First-principles data

PBEsol+U gives a P-on-Ti substitution in orthorhombic CaO4Ti2 in Cmcm, No. 63 (25% P doping) a density of states N(E) averaged over approximately EF ± 0.4 eV of 0.221 states/eV per atom.

r²SCAN predicts that Nb substituting for V in V2GaC in P63/mmc (1 in 16) has a density of states N(E) averaged over approximately EF ± 0.4 eV of 0.555 states/eV per atom.

LDA predicts that rhombohedral C2Hf4N5Ti3 in R3m, No. 160 has a density of states N(E) averaged over approximately EF ± 0.4 eV of 0.309 states/eV per atom.

HISS gives a Mn-on-Mo substitution (15-fold site) in orthorhombic Mo4Ni3 in Cmmm, No. 65 (site fraction 1/16) (remark: doubtful: the cells may be in different spin or electronic states, so their differences needn't come from the stated change) a density of states N(E) averaged over approximately EF ± 0.4 eV of 0.386 states/eV per atom.

LDA predicts that a neutral Sc vacancy (6-fold site) in Sc3C2Sb in P63/mmc (36-atom cell) (remark: doubtful: the average over energy may be far from the value at the Fermi level itself, and can even change the other way) has a density of states N(E) averaged over approximately EF ± 0.4 eV of 0.622 states/eV per atom.

GGA-PBEsol gives a Li-on-Zn substitution in tetragonal CuIr3Zn4 in I4/mmm, No. 139 (12.5% Li doping) a density of states N(E) averaged over approximately EF ± 0.4 eV of 0.503 states/eV per atom.

r²SCAN gives tetragonal Au5BiMg in P4/mmm, No. 123 a density of states N(E) averaged over approximately EF ± 0.4 eV of 0.343 states/eV per atom.

r2SCAN+SOC predicts that a neutral Pt-on-Zr antisite in Zr2V3Pt in P63/mmc (36-atom cell) has a density of states N(E) averaged over approximately EF ± 0.4 eV of 0.949 states/eV per atom.

r2SCAN+rVV10 gives an Ir-on-Co substitution in cubic Co4InO8 in F-43m, No. 216 (site fraction 1/8) a density of states N(E) averaged over approximately EF ± 0.4 eV of 0.648 states/eV per atom, a spin polarization around the Fermi energy of -35.04 %, a net spin magnetic moment per cell of 1.996 Bohr magnetons and a highest spin magnetic moment among all atomic sites of 0.482 Bohr magnetons.

GGA-PBEsol predicts that a neutral Hf-on-Nb antisite in HfNbAu in P4/nmm (24-atom cell) has a density of states N(E) averaged over approximately EF ± 0.4 eV of 0.770 states/eV per atom.

vdW-DF-C09 gives AlCNb2 MAX phase a density of states N(E) averaged over approximately EF ± 0.4 eV of 0.376 states/eV per atom.

LDA predicts that La3Ni3Ge2 in Cmcm has a density of states N(E) averaged over approximately EF ± 0.4 eV of 0.820 states/eV per atom.

r2SCAN+rVV10 gives Cr substituting for Al in Mn2AlB2 MAB phase in Cmmm (1 in 5) a density of states N(E) averaged over approximately EF ± 0.4 eV of 0.443 states/eV per atom, a spin polarization around the Fermi energy of 36.65 %, a net spin magnetic moment per cell of 8.036 Bohr magnetons and a highest spin magnetic moment among all atomic sites of 2.236 Bohr magnetons.

WC gives a Ta-on-Hf substitution in hexagonal HfN2Zr in P-6m2, No. 187 (25% Ta doping) a density of states N(E) averaged over approximately EF ± 0.4 eV of 0.294 states/eV per atom.

GGA-PBEsol gives an Au-on-Ni substitution in orthorhombic CuGa4Ni in Fmmm, No. 69 (site fraction 1/4) a density of states N(E) averaged over approximately EF ± 0.4 eV of 0.403 states/eV per atom.

GGA-PBEsol gives monoclinic B2La4N3O2 in Cm, No. 8 a density of states N(E) averaged over approximately EF ± 0.4 eV of 0.291 states/eV per atom and an energy of mixing ΔE_mix (reference states: La4B2N5 and La4B2O5, both in space group C2/m) of -28.93 meV per atom.

r²SCAN gives a neutral C vacancy (site 3 of 3) in Ti8C4O3 in C2/m (30-atom cell) a density of states N(E) averaged over approximately EF ± 0.4 eV of 0.460 states/eV per atom.

GGA-PBEsol predicts that a neutral Cu vacancy defect (site 1 of 4) in trigonal Cu8HfIn3 in P3m1, No. 156 (36-site supercell) has a density of states N(E) averaged over approximately EF ± 0.4 eV of 0.341 states/eV per atom.

TASK predicts that an In-on-Pd substitution (next to 6 Pd and 8 Sc) in tetragonal Pd3RhSc4 in P4/mmm, No. 123 (site fraction 1/12) has a density of states N(E) averaged over approximately EF ± 0.4 eV of 0.567 states/eV per atom.

r2SCAN+D3(BJ) predicts that trigonal Al8Ca3Y in P3m1, No. 156 has a density of states N(E) averaged over approximately EF ± 0.4 eV of 0.484 states/eV per atom.

GGA-PBEsol predicts that tetragonal Al6CuIrTi in P4mm, No. 99 has a density of states N(E) averaged over approximately EF ± 0.4 eV of 0.443 states/eV per atom.

optB86b-vdW gives tetragonal CuGa2V in P4/mmm, No. 123 a density of states N(E) averaged over approximately EF ± 0.4 eV of 0.427 states/eV per atom.

LDA predicts that orthorhombic Fe2NbP2Zr in Pmn21, No. 31 has a density of states N(E) averaged over approximately EF ± 0.4 eV of 0.660 states/eV per atom.

TM predicts that Pd5AgSn3 in P63/mcm has a density of states N(E) averaged over approximately EF ± 0.4 eV of 0.350 states/eV per atom.

MGGAC gives tetragonal InSc3Zn2 in P4/mmm, No. 123 a density of states N(E) averaged over approximately EF ± 0.4 eV of 0.601 states/eV per atom.

rVV10 gives HfPtSe2Te2 in P-3m1 a density of states N(E) averaged over approximately EF ± 0.4 eV of 0.236 states/eV per atom.

LDA gives a neutral Ag vacancy defect (next to 2 S) in orthorhombic Ag2STe in Cmc21, No. 36 (32-site supercell) a density of states N(E) averaged over approximately EF ± 0.4 eV of 0.175 states/eV per atom.

r²SCAN predicts that tetragonal AgGa2Sc2 in P4/mbm, No. 127 has a density of states N(E) averaged over approximately EF ± 0.4 eV of 0.589 states/eV per atom.

GGA-PBEsol predicts that a neutral Pt vacancy defect in monoclinic Cu3Pt4W in C2/m, No. 12 (32-site supercell) (remark: doubtful: it relaxed to a cell whose proportions differ from the given one's by over 8%) has a density of states N(E) averaged over approximately EF ± 0.4 eV of 0.609 states/eV per atom.

r²SCAN predicts that Cl substituting for C in Nb2CN in P-6m2 (1 in 8) has a density of states N(E) averaged over approximately EF ± 0.4 eV of 0.348 states/eV per atom.

r2SCAN+D3(BJ) predicts that Ta5CdS12 in P3 (far pair) has a density of states N(E) averaged over approximately EF ± 0.4 eV of 0.331 states/eV per atom.

r²SCAN gives a neutral Zn-on-W antisite in WZn6 in Fm-3m (28-atom cell) (remark: doubtful) a density of states N(E) averaged over approximately EF ± 0.4 eV of 0.371 states/eV per atom.